When the etch step (*O)SiF3 + HF(g) + H2O(g) → *OH + H2O(g) + SiF4(g) (HF breaking the last Si-O back bond, with H2O as the proton's relay; once the site has reacted with 2 HF) on amorphous SiO2 slab with an areal density of 4.1 OH per nm² (starting geometry around one Si atom: Si-F bonds of 1.56, 1.57 and 1.57 Å, Si-O bond of 1.60 Å, in a cell of 1.45 nm²) is calculated with RPBE//r2SCAN+rVV10 (remark: r2SCAN+rVV10 missed its lab check on barriers; a higher saddle may lie on the way; a lower path may exist; one patch of a glass that a learned potential made; one site of one small amorphous model; the saddle covers only a later part of the step; the saddle covers only part of the step; the surface is metastable, as it has a lower form), the barrier height measured from the adsorbed state is 0.83 eV, the transition-state energy relative to the separated reactants is 0.39 eV, the ETS − E_products(ads) is 0.68 eV and the overall activation barrier including product desorption (maximum energy increase from any state to a subsequent one) is 0.83 eV. When an O atom (bonded to 1 In, 1 Ga and 1 Zn at 1.83 to 2.05 Å) in a-InGaZnO4 (cooling rate 3 K/ps) (defect-free quenched configuration #3) is calculated with r2SCAN with semicore states (remark: such values missed their lab check; a learned potential made the glass), the ¹⁷O quadrupole coupling C_Q (eQV_zz/h) is 5.90 MHz.